Computed values

H interstitial in low-density amorphous InGaZnO4 (4.75 g/cm³), sample #4 (168 atoms), Fermi level at the CBM, relative to ½H2 by HISS (remark: a learned potential made the glass; not checked against measurements) → defect formation energy at the lowest-energy site, q = +1 -0.75 eV, lowest formation energy over sites at charge -1, considering only hydride configurations at -1 -0.44 eV, formation energy E_f at the most favorable site for OH with two neighboring trapped electrons at charge -1 -0.74 eV